DFT results

* (0 0 1) Mo$_{2}$VO$_{6}$ surface (space group P4$_{2}$/mnm), film thickness 4.2 Å: BEEF-vdW (remark: doubtful: it includes the strain energy of another functional's geometry) surface energy 1.44 J/m^2